Computed values

SnSi5N8 in F-43m by r²SCAN -> bulk modulus B 287 GPa